Within DFT-r2SCAN, Ti2ZnN in P63/mmc (face: (0 0 1)) is found to have an E_surf of the energetically most favourable (001) termination of 1.53 J m⁻² and a (001) work function for the energetically most favorable termination of 4.48 eV. Within r²SCAN+rVV10, TlCuTe2 in I-42d is found to have an E_surf of the energetically most favourable (001) termination of 0.346 J m⁻². Ti8C5 in R-3m (face: (0 0 1)) was studied in DFT-r2SCAN, where its E_surf of the energetically most favourable (001) termination equals 2.00 J m⁻² and its (001) work function for the energetically most favorable termination equals 4.70 eV. scheelite SrWO4 in I41/a was studied in r²SCAN+rVV10, where its E_surf of the energetically most favourable (001) termination equals 0.693 J m⁻².